Simulation summary

β-phase Si₃N₄(0001) at coverages of 6.0 NH₂ nm⁻² and 6.0 NH nm⁻², reaction N-Ti(NH2)2(NMe2)* + NH3 → N-Ti(NH2)3* + HNMe2 (co-reactant's ligand exchange; following N-H* + Ti(NMe2)4 → N-Ti(NMe2)3* + HNMe2 and then N-Ti(NMe2)3* + NH3 → N-Ti(NH2)(NMe2)2* + HNMe2 and then N-Ti(NH2)(NMe2)2* + NH3 → N-Ti(NH2)2(NMe2)* + HNMe2; the grafted Ti is bonded to one NH of the surface), 1.50 nm² supercell / transition-state theory on HSE06-D3(BJ)//r2SCAN+rVV10 (remark: r2SCAN+rVV10 missed its lab check on barriers) / log10 reaction rate (s⁻¹ per free site, from the gas, 1 Torr, 100 °C): -4.5 / log10 reaction rate (s⁻¹ per free site, from the gas, 1 Torr, 200 °C): -3.1 / log10 reaction rate (s⁻¹ per free site, from the gas, 1 Torr, 300 °C): -2.1 / log10 reaction rate (s⁻¹ per free site, from the gas, 1 Torr, 400 °C): -1.5 / log10 of the first-order rate constant in s⁻¹ for barrier crossing from the adsorbed state at 100 °C: 1.4 / log10 of the first-order rate constant in s⁻¹ for barrier crossing from the adsorbed state at 200 °C: 3.8
α-cristobalite SiO₂(101) terminated by 4.9 non-geminal single silanol groups per nm², reaction O-Ni(dmap)* + H2O → O-Ni(OH)* + Hdmap (co-reactant's ligand exchange; following O-H* + Ni(dmap)2 → O-Ni(dmap)* + Hdmap; the grafted Ni is bonded to one O of the surface; dmap = 1-dimethylamino-2-propoxo), 1.63 nm² surface cell / transition-state theory on HSE06-D3(BJ)//r2SCAN+rVV10 (remark: r2SCAN+rVV10 missed its lab check on barriers; a higher saddle may lie on the way; the products lie above the transition state; the reference surface isn't in its lowest form; the reference surface relaxed to a lower form) / base-10 logarithm of the per-site rate (s⁻¹, per free site) of barrier crossing from the gas at 1 Torr and 100 °C: 4.9 / base-10 logarithm of the per-site rate (s⁻¹, per free site) of barrier crossing from the gas at 1 Torr and 200 °C: 4.2 / base-10 logarithm of the per-site rate (s⁻¹, per free site) of barrier crossing from the gas at 1 Torr and 300 °C: 3.8 / base-10 logarithm of the per-site rate (s⁻¹, per free site) of barrier crossing from the gas at 1 Torr and 400 °C: 3.5 / log₁₀ of the first-order rate constant for reaction from the adsorbed state, in s⁻¹, at 100 °C: 6.4 / log₁₀ of the first-order rate constant for reaction from the adsorbed state, in s⁻¹, at 200 °C: 7.7
otherwise H-covered Ge(001)-2×1, reaction GeH3SiH3(g) → GeH2SiH3* + H* (dissociative adsorption) at the two atoms of one dimer (bare Ge and bare Ge), 2.56 nm² cell / transition-state theory on r2SCAN+rVV10 (remark: this method missed its lab check on barriers) / base-10 logarithm of the per-site rate (s⁻¹, per free site) of barrier crossing from the gas at 1 Torr and 300 °C: 1.1 / base-10 logarithm of the per-site rate (s⁻¹, per free site) of barrier crossing from the gas at 1 Torr and 400 °C: 1.2 / base-10 logarithm of the per-site rate (s⁻¹, per free site) of barrier crossing from the gas at 1 Torr and 500 °C: 1.3 / log₁₀ of the first-order rate constant for reaction from the adsorbed state, in s⁻¹, at 300 °C: 8.1 / log₁₀ of the first-order rate constant for reaction from the adsorbed state, in s⁻¹, at 400 °C: 8.7 / log₁₀ of the first-order rate constant for reaction from the adsorbed state, in s⁻¹, at 500 °C: 9.2
Si(110), with one H on each top Si atom, etch step (*Si)(*SiH)2SiCl + HF(g) → (*Si)(*SiH)SiClF + *SiH2 (HF breaking the Si-Si chain bond), 1.25 nm² cell / transition-state theory on RPBE//r2SCAN+rVV10 (remark: r2SCAN+rVV10 missed its lab check on barriers) / log10 reaction rate (s⁻¹ per free site, from gas, 1 Torr, 25 °C): -33.3 / log10 reaction rate (s⁻¹ per free site, from gas, 1 Torr, 250 °C): -17.8 / log10 reaction rate (s⁻¹ per free site, from gas, 1 Torr, 600 °C): -9.4
H-terminated Ge(001)-(2×1) except at the reaction site, reaction SbH3(g) → SbH2* + H* (dissociative adsorption; SbH2 goes to the Sn atom and H to the Ge atom) at the two atoms of one dimer (bare Ge and bare Sn), 2.56 nm² surface cell / transition-state theory on HSE06-D3(BJ)//r2SCAN+rVV10 (remark: r2SCAN+rVV10 missed its lab check on barriers; one fragment hasn't reached its own site) / base-10 logarithm of the per-site rate (s⁻¹, per free site) of barrier crossing from the gas at 1 Torr and 500 °C: 4.5 / log₁₀ of the first-order rate constant for reaction from the adsorbed state, in s⁻¹, at 300 °C: 7.4 / log₁₀ of the first-order rate constant for reaction from the adsorbed state, in s⁻¹, at 400 °C: 8.1 / log₁₀ of the first-order rate constant for reaction from the adsorbed state, in s⁻¹, at 500 °C: 8.7
bare amorphous HfO2, ligand transfer O* + CF4 → O-CF3* + F*, which hands F to a top Hf atom (originally bonded to 5 O), 1.19 nm² cell / transition-state theory on r2SCAN+rVV10 (remark: not checked against measurements; a lower path may exist; one patch of a glass that a learned potential made) / log10 of the rate per empty site in s⁻¹ for gas-phase reactant at 1 Torr crossing the barrier at 150 °C: -12.3 / log10 of the rate per empty site in s⁻¹ for gas-phase reactant at 1 Torr crossing the barrier at 250 °C: -9.5 / log10 of the rate per empty site in s⁻¹ for gas-phase reactant at 1 Torr crossing the barrier at 350 °C: -7.6 / log10 of the first-order rate constant in s⁻¹ for reaction of the adsorbed reactant at 150 °C: -7.3 / log10 of the first-order rate constant in s⁻¹ for reaction of the adsorbed reactant at 250 °C: -3.6 / log10 of the first-order rate constant in s⁻¹ for reaction of the adsorbed reactant at 350 °C: -1.0
H-terminated Si₀.₅Ge₀.₅(100)-(2×1) with one H per dimer atom, etch step (*Ge)(*Si)(*SiH)GeH + HF(g) → (*Si)(*SiH)GeHF + *GeH (HF breaking the Ge-Ge back bond), at the Ge initially bonded to H (1.54 Å), Si (2.40 Å), Si (2.46 Å) and Ge (2.44 Å), breaking its 2.44 Å bond, 1.22 nm² cell / transition-state theory on RPBE//r2SCAN+rVV10 (remark: r2SCAN+rVV10 missed its lab check on barriers; one random arrangement of the alloy) / log10 reaction rate (s⁻¹ per free site, from gas, 1 Torr, 25 °C): -25.2 / log10 reaction rate (s⁻¹ per free site, from gas, 1 Torr, 250 °C): -13.0 / log10 reaction rate (s⁻¹ per free site, from gas, 1 Torr, 600 °C): -6.5
4H-SiC(0001):H (1 H per top Si), etch step (*C)3Si• + CHF3(g) → (*C)3SiF + CHF2(g) (the dangling bond taking F from CHF3), 0.98 nm² surface cell / transition-state theory on HSE06-D3(BJ)//r2SCAN+rVV10 (remark: this method missed its lab check on barriers; on the hexagonally stacked one of this polytype's two terraces; semilocal DFT tends to lower or remove radicals' barriers) / log10 reaction rate (s⁻¹ per free site, from gas, 1 Torr, 25 °C): -15.2 / log10 reaction rate (s⁻¹ per free site, from gas, 1 Torr, 250 °C): -7.4 / log10 reaction rate (s⁻¹ per free site, from gas, 1 Torr, 600 °C): -3.0 / base-10 logarithm of the first-order rate constant in s⁻¹ for reaction of the adsorbed reactant at 25 °C: -6.9